r2SCAN gives Y3PtLi2 (space group No. 164) (constrained to the Y3PtZn2 lattice) an average Li-site bond length (14 nearest neighbors) of 3.265 Å.